Simulation summary

crystal & system & theory & remark & ¹⁷O quadrupolar coupling constant C_Q [MHz] \\
\hline
reduced-density amorphous InGaZnO$_{4}$ (ρ = 5.24 g cm⁻³) & O atom (bonded to 1 Ga and 2 Zn; 3.61 Å from the defect) at an O vacancy holding two H (charge +2; as one H on metal and a hydroxyl; the missing O was bonded to 1 In, 1 Ga and 1 Zn; nearest metals Ga at 1.6 Å, Zn at 2.0 Å, Zn at 3.0 Å, In at 3.0 Å and In at 3.6 Å) & HSE06 on r2SCAN geometries & such values missed their lab check; a learned potential made the glass; the sign means little, as η is near 1 & 4.73 \\